According to DFT-HSE06, nitrogen substituting for oxygen in amorphous InGaZnO4 (mean over 3 sites with 2 In + 1 Ga + 1 Zn around the replaced O) (remark: a learned potential made the glass; not checked against measurements, and a related check on crystals missed) has an O-vacancy filling reaction energy vs. ½N2 (q_empty = 0, q_filled = -1, EF at CBM, favorable below zero) of 0.25 eV and an O-vacancy filling reaction energy vs. ½N2 (q_empty = +2, q_filled = -1, EF at CBM, favorable below zero) of 0.07 eV.